Computed values

LiCrSe$_{2}$(11$\bar{2}$0) surface (#166), 11.0 Å film / HSE (remark: doubtful: it includes the strain energy of another functional's geometry) / specific surface energy: 0.82 J/m²
AlB$_{2}$PAs$_{2}$(100) surface (#44), 8.8 Å film / GGA-PBEsol / specific surface energy: 1.12 J/m²